Relaxed structures from a DFT study of V at the Σ5 (210)[001] symmetric tilt grain boundary in fcc Cu

They can include metastable forms and reference structures, such as a clean host or a free molecule. Learned potentials proposed many of the starting structures, and made any amorphous part.

A slab (Cu180V, net moment 3.3 μB), relaxed in r2SCAN with the first 30 atoms held:
181
Lattice="10.727 0 0 3.5757 7.9954 0 0 0 36.25" pbc="T T F"
Cu 2.678 0.809 16.051
Cu 6.254 0.809 16.051
Cu 9.829 0.809 16.051
Cu 4.466 4.806 16.051
Cu 8.042 4.806 16.051
Cu 11.617 4.806 16.051
Cu 4.466 2.399 16.594
Cu 8.042 2.399 16.594
Cu 11.617 2.399 16.594
Cu 6.254 6.396 16.594
Cu 9.829 6.396 16.594
Cu 13.405 6.396 16.594
Cu 2.678 3.949 17.728
Cu 6.254 3.949 17.728
Cu 9.829 3.949 17.728
Cu 4.466 7.947 17.728
Cu 8.042 7.947 17.728
Cu 11.617 7.947 17.728
Cu 4.466 2.401 18.861
Cu 8.042 2.401 18.861
Cu 11.617 2.401 18.861
Cu 6.254 6.399 18.861
Cu 9.829 6.399 18.861
Cu 13.405 6.399 18.861
Cu 2.678 0.811 19.405
Cu 6.254 0.811 19.405
Cu 9.829 0.811 19.405
Cu 4.466 4.809 19.405
Cu 8.042 4.809 19.405
Cu 11.617 4.809 19.405
Cu 0.887 1.622 6.489
Cu 4.463 1.622 6.49
Cu 8.04 1.622 6.489
Cu 2.675 5.62 6.489
Cu 6.251 5.619 6.489
Cu 9.827 5.619 6.488
Cu 2.675 3.203 7.163
Cu 6.252 3.204 7.163
Cu 9.827 3.203 7.162
Cu 4.463 7.201 7.163
Cu 8.039 7.201 7.162
Cu 11.615 7.201 7.162
Cu 2.675 0.788 7.912
Cu 6.252 0.788 7.911
Cu 9.827 0.788 7.911
Cu 4.463 4.786 7.912
Cu 8.039 4.785 7.911
Cu 11.614 4.785 7.911
Cu 4.464 2.422 8.767
Cu 8.04 2.422 8.766
Cu 11.615 2.422 8.767
Cu 6.251 6.42 8.766
Cu 9.827 6.419 8.766
Cu 13.403 6.419 8.767
Cu 0.888 0.017 9.56
Cu 4.464 0.017 9.559
Cu 8.04 0.017 9.559
Cu 2.676 4.015 9.56
Cu 6.252 4.015 9.559
Cu 9.827 4.015 9.559
Cu 2.677 1.607 10.35
Cu 6.253 1.606 10.35
Cu 9.828 1.606 10.349
Cu 8.041 5.604 10.349
Cu 11.616 5.604 10.35
Cu 4.465 5.604 10.35
Cu 4.465 3.206 11.157
Cu 8.041 3.206 11.157
Cu 11.616 3.206 11.158
Cu 6.253 7.204 11.157
Cu 9.829 7.204 11.157
Cu 13.404 7.204 11.158
Cu 0.889 0.811 11.952
Cu 4.465 0.811 11.951
Cu 8.041 0.811 11.952
Cu 2.677 4.809 11.952
Cu 6.253 4.809 11.952
Cu 9.828 4.809 11.952
Cu 2.677 2.417 12.756
Cu 6.253 2.417 12.756
Cu 9.828 2.417 12.755
Cu 4.465 6.415 12.757
Cu 8.041 6.415 12.756
Cu 11.616 6.414 12.756
Cu 2.677 0.018 13.564
Cu 6.253 0.017 13.564
Cu 9.828 0.017 13.564
Cu 4.465 4.015 13.564
Cu 8.041 4.015 13.564
Cu 11.616 4.015 13.564
Cu 0.889 1.602 14.327
Cu 4.465 1.602 14.326
Cu 8.041 1.602 14.327
Cu 2.677 5.599 14.327
Cu 6.253 5.6 14.327
Cu 9.829 5.599 14.327
Cu 2.678 3.241 15.162
Cu 6.254 3.241 15.162
Cu 9.83 3.241 15.161
Cu 4.466 7.239 15.162
Cu 8.042 7.239 15.162
Cu 11.617 7.238 15.162
Cu 2.678 3.241 20.292
Cu 6.254 3.242 20.292
Cu 9.829 3.242 20.29
Cu 4.466 7.239 20.293
Cu 8.042 7.239 20.292
Cu 11.616 7.239 20.292
Cu 0.889 1.601 21.133
Cu 4.466 1.601 21.133
Cu 8.041 1.601 21.133
Cu 2.677 5.6 21.131
Cu 6.253 5.6 21.132
Cu 9.829 5.599 21.132
Cu 2.678 0.019 21.886
Cu 6.252 0.017 21.889
Cu 9.827 0.017 21.887
Cu 4.464 4.016 21.883
Cu 8.041 4.016 21.885
Cu 11.616 4.015 21.884
Cu 2.675 2.416 22.701
Cu 6.253 2.417 22.7
Cu 9.827 2.417 22.696
Cu 4.462 6.416 22.699
Cu 8.041 6.416 22.699
Cu 11.616 6.415 22.698
Cu 0.887 0.808 23.509
Cu 4.465 0.809 23.51
Cu 8.038 0.808 23.511
Cu 2.676 4.809 23.503
Cu 6.25 4.808 23.503
Cu 9.828 4.807 23.504
Cu 4.463 3.21 24.285
Cu 8.038 3.209 24.291
Cu 11.615 3.209 24.29
Cu 6.251 7.207 24.289
Cu 9.829 7.203 24.298
Cu 13.4 7.209 24.296
Cu 2.674 1.605 25.101
Cu 6.253 1.604 25.103
Cu 9.825 1.608 25.098
Cu 4.46 5.61 25.096
Cu 8.04 5.606 25.092
Cu 11.616 5.607 25.096
Cu 0.887 0.009 25.907
Cu 8.034 0.001 25.916
Cu 2.678 4.004 25.896
Cu 6.246 4.004 25.892
Cu 9.827 4.005 25.898
Cu 8.041 7.991 25.906
Cu 4.464 2.411 26.68
Cu 8.031 2.416 26.697
Cu 11.616 2.416 26.698
Cu 6.249 6.414 26.688
Cu 9.824 6.4 26.714
Cu 13.403 6.42 26.7
Cu 2.683 0.816 27.486
Cu 6.247 0.809 27.491
Cu 9.817 0.822 27.484
Cu 4.462 4.824 27.481
Cu 8.024 4.826 27.475
Cu 11.624 4.828 27.479
Cu 2.693 3.183 28.319
Cu 6.229 3.185 28.318
Cu 9.822 3.221 28.299
Cu 4.461 7.208 28.335
Cu 8.038 7.166 28.357
Cu 11.61 7.171 28.363
Cu 0.911 1.612 29.121
Cu 4.465 1.596 29.084
Cu 8.007 1.602 29.121
Cu 2.697 5.615 29.08
Cu 6.227 5.616 29.082
Cu 9.822 5.574 29.146
Cu 2.681 0.023 29.775
Cu 6.239 0.007 29.779
Cu 9.825 0.041 29.796
Cu 4.461 4.018 29.762
Cu 7.975 4.019 29.769
Cu 11.671 4.025 29.77
V 9.822 2.497 30.76

A slab (Cu179V, net moment 3.3 μB), relaxed in r2SCAN with the first 30 atoms held:
180
Lattice="10.727 0 0 3.5757 7.9954 0 0 0 36.25" pbc="T T F"
Cu 2.678 0.809 16.051
Cu 6.254 0.809 16.051
Cu 9.829 0.809 16.051
Cu 4.466 4.806 16.051
Cu 8.042 4.806 16.051
Cu 11.617 4.806 16.051
Cu 4.466 2.399 16.594
Cu 8.042 2.399 16.594
Cu 11.617 2.399 16.594
Cu 6.254 6.396 16.594
Cu 9.829 6.396 16.594
Cu 13.405 6.396 16.594
Cu 2.678 3.949 17.728
Cu 6.254 3.949 17.728
Cu 9.829 3.949 17.728
Cu 4.466 7.947 17.728
Cu 8.042 7.947 17.728
Cu 11.617 7.947 17.728
Cu 4.466 2.401 18.861
Cu 8.042 2.401 18.861
Cu 11.617 2.401 18.861
Cu 6.254 6.399 18.861
Cu 9.829 6.399 18.861
Cu 13.405 6.399 18.861
Cu 2.678 0.811 19.405
Cu 6.254 0.811 19.405
Cu 9.829 0.811 19.405
Cu 4.466 4.809 19.405
Cu 8.042 4.809 19.405
Cu 11.617 4.809 19.405
V 2.675 0.097 5.488
Cu 0.827 1.621 6.484
Cu 4.524 1.626 6.483
Cu 8.04 1.618 6.492
Cu 2.667 5.602 6.474
Cu 6.253 5.639 6.458
Cu 9.835 5.618 6.478
Cu 2.674 3.173 7.104
Cu 4.434 7.198 7.128
Cu 8.066 7.207 7.127
Cu 6.276 3.217 7.173
Cu 9.804 3.217 7.169
Cu 11.619 7.192 7.166
Cu 6.271 0.784 7.934
Cu 9.809 0.786 7.935
Cu 4.462 4.773 7.891
Cu 8.039 4.811 7.918
Cu 11.618 4.768 7.898
Cu 2.675 0.823 7.954
Cu 4.476 2.43 8.773
Cu 8.041 2.426 8.773
Cu 11.603 2.427 8.777
Cu 6.245 6.421 8.769
Cu 9.835 6.414 8.766
Cu 13.402 6.407 8.761
Cu 2.676 4 9.537
Cu 0.883 0.016 9.554
Cu 4.467 0.017 9.553
Cu 8.042 0.011 9.571
Cu 6.254 4.021 9.552
Cu 9.827 4.014 9.564
Cu 4.461 5.6 10.338
Cu 8.041 5.608 10.346
Cu 11.62 5.596 10.346
Cu 2.678 1.609 10.354
Cu 6.256 1.608 10.357
Cu 9.825 1.608 10.361
Cu 4.467 3.207 11.162
Cu 8.038 3.21 11.163
Cu 11.618 3.207 11.166
Cu 6.252 7.204 11.16
Cu 9.828 7.201 11.157
Cu 13.407 7.201 11.156
Cu 2.68 4.803 11.944
Cu 6.25 4.81 11.947
Cu 0.89 0.809 11.952
Cu 4.465 0.809 11.952
Cu 8.041 0.81 11.956
Cu 9.829 4.807 11.953
Cu 2.679 2.416 12.759
Cu 6.253 2.417 12.76
Cu 9.828 2.417 12.76
Cu 4.464 6.412 12.752
Cu 8.04 6.412 12.753
Cu 11.618 6.412 12.752
Cu 2.677 0.016 13.569
Cu 6.252 0.015 13.564
Cu 9.83 0.017 13.566
Cu 4.466 4.015 13.566
Cu 8.039 4.016 13.567
Cu 11.618 4.015 13.567
Cu 0.891 1.601 14.327
Cu 4.466 1.601 14.326
Cu 8.04 1.601 14.327
Cu 2.678 5.598 14.323
Cu 6.252 5.599 14.324
Cu 9.83 5.6 14.325
Cu 2.679 3.241 15.163
Cu 6.253 3.241 15.164
Cu 9.83 3.241 15.162
Cu 4.466 7.237 15.162
Cu 8.042 7.237 15.16
Cu 11.617 7.237 15.161
Cu 2.678 3.24 20.294
Cu 6.254 3.239 20.296
Cu 9.83 3.24 20.295
Cu 4.466 7.239 20.293
Cu 8.042 7.238 20.293
Cu 11.617 7.239 20.294
Cu 0.89 1.601 21.133
Cu 4.464 1.601 21.133
Cu 8.042 1.602 21.134
Cu 2.677 5.599 21.131
Cu 6.253 5.598 21.131
Cu 9.829 5.599 21.133
Cu 2.677 0.017 21.887
Cu 6.251 0.017 21.885
Cu 9.828 0.017 21.886
Cu 4.463 4.014 21.884
Cu 8.041 4.014 21.885
Cu 11.616 4.015 21.886
Cu 2.675 2.416 22.704
Cu 6.25 2.414 22.705
Cu 9.829 2.415 22.705
Cu 4.465 6.415 22.7
Cu 8.038 6.413 22.701
Cu 11.615 6.416 22.702
Cu 0.891 0.809 23.509
Cu 4.461 0.807 23.508
Cu 8.039 0.808 23.509
Cu 2.678 4.809 23.504
Cu 6.251 4.804 23.503
Cu 9.826 4.806 23.506
Cu 4.462 3.208 24.291
Cu 8.038 3.206 24.29
Cu 11.617 3.21 24.294
Cu 6.252 7.204 24.295
Cu 9.823 7.207 24.292
Cu 13.407 7.208 24.292
Cu 2.676 1.603 25.11
Cu 6.245 1.604 25.106
Cu 9.832 1.605 25.106
Cu 4.468 5.605 25.098
Cu 8.034 5.602 25.102
Cu 11.614 5.606 25.096
Cu 0.896 0.005 25.909
Cu 4.453 0.004 25.91
Cu 8.038 0.004 25.904
Cu 2.677 4.006 25.899
Cu 6.247 3.998 25.902
Cu 9.826 3.999 25.902
Cu 4.449 2.411 26.695
Cu 8.037 2.413 26.689
Cu 11.625 2.412 26.693
Cu 6.249 6.422 26.706
Cu 9.821 6.412 26.687
Cu 13.405 6.414 26.687
Cu 6.244 0.812 27.487
Cu 9.832 0.817 27.487
Cu 4.457 4.821 27.483
Cu 8.038 4.817 27.485
Cu 11.614 4.819 27.479
Cu 2.671 0.79 27.557
Cu 2.671 3.179 28.335
Cu 6.25 3.173 28.338
Cu 9.824 3.193 28.336
Cu 4.492 7.196 28.349
Cu 8.005 7.193 28.349
Cu 11.614 7.174 28.327
Cu 6.246 5.571 29.041
Cu 0.873 1.611 29.06
Cu 4.466 1.601 29.059
Cu 8.041 1.604 29.079
Cu 2.687 5.606 29.077
Cu 9.814 5.609 29.08
Cu 6.263 0.017 29.748
Cu 9.812 0.015 29.748
Cu 4.457 4.01 29.757
Cu 8.036 4.017 29.761
Cu 11.616 4.03 29.756

A slab (Cu179V, net moment 3.1 μB), relaxed in r2SCAN with the first 30 atoms held:
180
Lattice="10.727 0 0 3.5757 7.9954 0 0 0 36.25" pbc="T T F"
Cu 2.678 0.809 16.051
Cu 6.254 0.809 16.051
Cu 9.829 0.809 16.051
Cu 4.466 4.806 16.051
Cu 8.042 4.806 16.051
Cu 11.617 4.806 16.051
Cu 4.466 2.399 16.594
Cu 8.042 2.399 16.594
Cu 11.617 2.399 16.594
Cu 6.254 6.396 16.594
Cu 9.829 6.396 16.594
Cu 13.405 6.396 16.594
Cu 2.678 3.949 17.728
Cu 6.254 3.949 17.728
Cu 9.829 3.949 17.728
Cu 4.466 7.947 17.728
Cu 8.042 7.947 17.728
Cu 11.617 7.947 17.728
Cu 4.466 2.401 18.861
Cu 8.042 2.401 18.861
Cu 11.617 2.401 18.861
Cu 6.254 6.399 18.861
Cu 9.829 6.399 18.861
Cu 13.405 6.399 18.861
Cu 2.678 0.811 19.405
Cu 6.254 0.811 19.405
Cu 9.829 0.811 19.405
Cu 4.466 4.809 19.405
Cu 8.042 4.809 19.405
Cu 11.617 4.809 19.405
Cu 0.969 1.514 6.442
Cu 7.968 1.514 6.446
Cu 4.451 1.648 6.492
Cu 2.688 5.614 6.492
Cu 6.251 5.608 6.487
Cu 9.812 5.791 6.483
V 9.826 3.234 6.916
Cu 2.633 3.205 7.147
Cu 6.292 3.194 7.147
Cu 4.48 7.165 7.176
Cu 7.986 7.236 7.172
Cu 11.649 7.195 7.187
Cu 6.227 0.771 7.926
Cu 9.844 0.769 7.871
Cu 4.468 4.755 7.905
Cu 8.033 4.83 7.918
Cu 11.617 4.827 7.917
Cu 2.681 0.796 7.955
Cu 8.058 2.415 8.73
Cu 11.595 2.424 8.732
Cu 4.465 2.424 8.769
Cu 6.239 6.418 8.784
Cu 9.82 6.429 8.791
Cu 13.423 6.411 8.786
Cu 9.825 4.01 9.523
Cu 0.885 0.025 9.568
Cu 4.458 0.018 9.582
Cu 8.048 0.018 9.561
Cu 2.668 4.004 9.554
Cu 6.262 4.005 9.552
Cu 6.259 1.605 10.348
Cu 9.827 1.61 10.326
Cu 2.67 1.611 10.36
Cu 4.467 5.593 10.351
Cu 8.039 5.603 10.357
Cu 11.615 5.606 10.353
Cu 8.046 3.203 11.147
Cu 11.609 3.206 11.149
Cu 4.466 3.203 11.155
Cu 6.247 7.203 11.168
Cu 9.831 7.207 11.17
Cu 13.408 7.203 11.162
Cu 8.048 0.811 11.949
Cu 2.676 4.804 11.948
Cu 6.255 4.804 11.95
Cu 9.828 4.807 11.945
Cu 0.882 0.813 11.954
Cu 4.464 0.813 11.959
Cu 9.828 2.415 12.749
Cu 2.674 2.417 12.757
Cu 6.257 2.414 12.753
Cu 4.464 6.411 12.759
Cu 8.04 6.415 12.759
Cu 11.617 6.412 12.758
Cu 2.674 0.018 13.568
Cu 6.257 0.018 13.567
Cu 9.828 0.016 13.569
Cu 4.466 4.013 13.562
Cu 8.042 4.014 13.56
Cu 11.614 4.014 13.562
Cu 0.888 1.602 14.328
Cu 4.466 1.603 14.327
Cu 8.042 1.602 14.326
Cu 2.677 5.596 14.325
Cu 6.254 5.597 14.326
Cu 9.828 5.598 14.326
Cu 2.678 3.24 15.161
Cu 6.255 3.24 15.161
Cu 9.829 3.24 15.159
Cu 4.466 7.237 15.164
Cu 8.042 7.239 15.162
Cu 11.617 7.237 15.163
Cu 2.678 3.24 20.294
Cu 6.254 3.24 20.294
Cu 9.829 3.24 20.294
Cu 4.466 7.238 20.294
Cu 8.042 7.238 20.294
Cu 11.617 7.238 20.294
Cu 0.889 1.601 21.133
Cu 4.465 1.602 21.133
Cu 8.041 1.602 21.133
Cu 2.677 5.599 21.133
Cu 6.253 5.599 21.133
Cu 9.829 5.599 21.133
Cu 2.677 0.018 21.886
Cu 6.252 0.018 21.886
Cu 9.828 0.018 21.885
Cu 4.464 4.016 21.885
Cu 8.04 4.016 21.886
Cu 11.616 4.016 21.886
Cu 2.676 2.417 22.703
Cu 6.252 2.417 22.703
Cu 9.827 2.417 22.703
Cu 4.464 6.415 22.703
Cu 8.039 6.415 22.703
Cu 11.615 6.415 22.703
Cu 0.888 0.81 23.508
Cu 4.463 0.81 23.508
Cu 8.039 0.81 23.508
Cu 2.675 4.808 23.507
Cu 6.251 4.807 23.508
Cu 9.827 4.807 23.508
Cu 4.463 3.21 24.292
Cu 8.039 3.21 24.292
Cu 11.615 3.21 24.292
Cu 6.251 7.208 24.292
Cu 9.827 7.208 24.292
Cu 13.403 7.208 24.292
Cu 2.675 1.607 25.103
Cu 6.251 1.607 25.103
Cu 9.826 1.607 25.104
Cu 4.463 5.604 25.104
Cu 8.039 5.605 25.103
Cu 11.614 5.605 25.103
Cu 0.886 0.004 25.905
Cu 4.462 0.004 25.905
Cu 8.038 0.004 25.906
Cu 2.674 4.002 25.905
Cu 6.25 4.002 25.905
Cu 9.826 4.002 25.905
Cu 4.461 2.416 26.695
Cu 8.037 2.416 26.695
Cu 11.613 2.416 26.695
Cu 6.249 6.414 26.694
Cu 9.825 6.414 26.695
Cu 13.4 6.414 26.695
Cu 2.673 0.821 27.49
Cu 6.249 0.821 27.49
Cu 9.824 0.821 27.49
Cu 4.461 4.818 27.49
Cu 8.037 4.819 27.49
Cu 11.612 4.819 27.49
Cu 2.673 3.186 28.345
Cu 6.248 3.186 28.345
Cu 9.824 3.186 28.345
Cu 4.46 7.184 28.345
Cu 8.036 7.184 28.345
Cu 11.612 7.184 28.345
Cu 0.885 1.605 29.09
Cu 4.46 1.605 29.09
Cu 8.036 1.605 29.09
Cu 2.673 5.602 29.09
Cu 6.248 5.602 29.09
Cu 9.824 5.602 29.09
Cu 2.672 0.023 29.768
Cu 6.248 0.024 29.768
Cu 9.824 0.024 29.768
Cu 4.46 4.021 29.768
Cu 8.036 4.021 29.768
Cu 11.612 4.021 29.768
